Calculated properties

Within rev-vdW-DF2, orthorhombic Ca₂MgS₃ in Immm is found to have a hole conductivity effective mass (directional harmonic mean) of 0.509 m0. monoclinic RhCo₃Pt₂ in P2/m was studied in BLYP+SOC, where its computed energy band gap equals 0.00 eV.